DFT results

orthorhombic Ti$_2$Zr (No. 63)
functional: r2SCAN meta-GGA
worst-axis ρ$_{0λ}$: 20.9 ×10⁻¹⁶ Ω m²

MnAl3 (I4/mmm)
functional: r2SCAN meta-GGA
ratio of absorption cross-section to particle volume for a small sphere suspended in water at wavelengths of 400 to 700 nm: 9.2 μm²/μm³
ratio of absorption cross-section to particle volume for a small sphere suspended in water at wavelengths of 700 to 1350 nm: 3.6 μm²/μm³

trigonal V$_2$TaSe$_2$S$_4$ (No. 156)
functional: r2SCAN+rVV10
density of states at the Fermi level with spin-orbit coupling: 0.26 per eV per atom

AuInSn (P-1)
functional: r2SCAN meta-GGA
avg. Bader vol. (Au): 24.5 Å^3
avg. Bader vol. (In): 22.4 Å^3
avg. Bader vol. (Sn): 24.6 Å^3

orthorhombic ZrCu$_3$Se$_4$ (No. 38)
functional: r2SCAN meta-GGA
plasma frequency ω$_p$: 2.64 eV
r.m.s. Fermi speed: 3.40 ×10⁵ m/s
product of resistivity and mean free path: 25.1 ×10⁻¹⁶ Ω m²
ħω_p,min: 2.50 eV
largest principal value of ω$_p$: 2.86 eV
resistivity scaling figure of merit ρλ for the best axis: 21.3 ×10⁻¹⁶ Ω m²

tetragonal PtPd$_2$LaP (No. 129)
functional: r2SCAN meta-GGA
reflectivity (450 nm): 51 %
reflectivity (550 nm): 45 %
reflectivity (633 nm): 46 %
reflectivity (650 nm): 47 %

orthorhombic AlCo$_4$La (No. 65)
functional: r2SCAN meta-GGA
occupation n_5d per La atom: 2.6
La 5d-band center vs. E$_F$ (occupied states): -2.62 eV
occupation n_4f per La atom: 0.2
La 4f-band center vs. E$_F$ (occupied states): -1.85 eV
occupation n_3d per Co atom: 7.7
Co 3d-band center vs. E$_F$ (occupied states): -2.66 eV

orthorhombic Ga$_8$Rh$_3$Tm$_3$ (No. 71)
functional: r2SCAN meta-GGA
B$_0$: 108 GPa

Sr2Pd2Al3 (C2/m)
functional: r2SCAN meta-GGA
reflectivity (450 nm): 44 %
reflectivity (550 nm): 45 %
reflectivity (633 nm): 55 %
reflectivity (650 nm): 56 %

Li2Tl3NpS6 (C2/m)
functional: HSE06 hybrid DFT
computed E$_{gap}$: 1.63 eV

monoclinic V$_3$Li$_2$Si$_3$O$_{10}$ (No. 15)
functional: r2SCAN+U
heat of formation: -2.67 eV per atom

Hf4CoCuAs2 (Pm)
functional: r2SCAN meta-GGA
cell volume per atom: 17.2 Å3/atom

triclinic manganese(III) phosphate (MnPO$_4$) (No. 2)
functional: r2SCAN+U
occupation n_3d per Mn atom: 4.9
band center ε_3d − E$_{VBM}$ of occupied Mn states: -3.39 eV
occupation n_3p per P atom: 1.0
band center ε_3p − E$_{VBM}$ of occupied P states: -5.49 eV
occupation n_2p per O atom: 5.0
band center ε_2p − E$_{VBM}$ of occupied O states: -3.33 eV

tetragonal AlGa$_3$Cu$_4$Sc$_2$ (No. 115)
functional: r2SCAN meta-GGA
occupation n_4p per Ga atom: 2.7
Ga 4p-band center vs. E$_F$ (occupied states): -2.94 eV
occupation n_3p per Al atom: 2.5
Al 3p-band center vs. E$_F$ (occupied states): -3.55 eV

ErCo2Si2 (I4/mmm)
functional: r2SCAN meta-GGA
avg. Bader vol. (Er): 14.4 Å^3
avg. Bader vol. (Co): 13.6 Å^3
avg. Bader vol. (Si): 14.6 Å^3

orthorhombic CuHf$_2$C (No. 63)
functional: r2SCAN meta-GGA
nearest-neighbour bond length d(Hf–C): 2.27 Å
d$_{NN}$(Cu–Cu): 2.62 Å

Ca4Mg[B4O6(OH)6](CO3)2 (C2/m)
functional: r2SCAN+rVV10
effective mass of electrons: 1.80 mₑ

tetragonal Ir$_3$RhCa$_2$Si$_4$ (No. 115)
functional: r2SCAN meta-GGA
energy width ΔE of the hyperbolic window: 0.00 eV
mean ε2 over 800–2500 nm (interband only, no Drude term): 41

rhombohedral Pu$_3$UNa$_4$Se$_8$ (No. 166)
functional: r2SCAN+rVV10
hole effective density of states (Nv) at room temperature: 3.1e+20 per cm³
energy separation to the next valence band of the same spin: 0.00 eV
absolute VBM↑–VBM↓ separation: 1.90 eV

hexagonal AlHf$_4$C$_2$S (No. 187)
functional: r2SCAN meta-GGA
interband ε$_2$ at 3 eV: 13
interband ε$_2$ at 5 eV: 8.9

orthorhombic Ni$_2$La$_3$BaO$_8$ (No. 38)
functional: r2SCAN+U
n-type DOS effective mass: 1.6 mₑ
conduction-band effective DOS at room temperature: 5.1e+19 per cm³
E(next same-spin CB) − E(lowest CB): 3.09 eV
opposite-spin CB edge relative to the overall CB minimum: 1.57 eV
effective mass of a hole (m*$_h$): 0.68 mₑ
hole DOS mass m$_{dh}$: 1.9 mₑ

trigonal In$_2$Pd$_3$Y (No. 164)
functional: r2SCAN meta-GGA
interband ε$_2$ at 3 eV: 10
interband ε$_2$ at 5 eV: 6.5

orthorhombic LaKSiO$_4$ (No. 62)
functional: r2SCAN shifted to the HSE06 gap
static refractive index n(0): 1.77
ε$_{inf}$: 3.12
real part of the complex refractive index at 589 nm: 1.79
long-wavelength birefringence: 0.036
birefringence at 589 nm: 0.037
V-number: 57
observed: LaKSiO4 (phase not stated): refractive index = 1.84 (at 589 nm, least principal value)

monoclinic Ca$_5$Si$_2$N$_6$ (No. 15)
functional: GW (G₀W₀@r2SCAN)
computed min. direct gap: 3.97 eV
quasiparticle renormalization factor Z at the VBM: 0.77
quasiparticle weight at the conduction band minimum: 0.81